- PbGeSSe (Pmn21), (100) surface, 8.0 Å film: HSE06@PBE electron affinity 3.64 eV
- rock-salt LaTe (Fm-3m, #225), (001) facet, 16.2 Å thin film: PBE+SOC work function 2.90 eV
- Ga5AlP3As3 (P1, #1): RPBE theoretical widest gap near the Fermi level 1.246 eV, theoretical gap between filled and empty levels 1.246 eV
- Si5C3Ge2 (Cm, #8): GGA-PBEsol density of states within about 0.4 eV of the Fermi level 0.174 states/eV per atom
- SnGe2CSi8 (C2, #5): PET-OMAD-S (machine-learned potential) volume 19.4 Å³ per atom
- PtNi6 (C2/m, #12): PET-OMat-S (machine-learned potential) lowest optical phonon at the zone centre (negative if imaginary) 104.9 cm⁻¹
- PbSnSeTe (R3m): r²SCAN (remark: doubtful: it includes the strain energy of another functional's geometry) formation energy -0.45 eV per atom
- ilmenite-type ZnSnO3 (R-3, #148), (0001) facet, 4.8 Å thin film: rigid-ion Morse (force field) surface energy 0.80 J/m²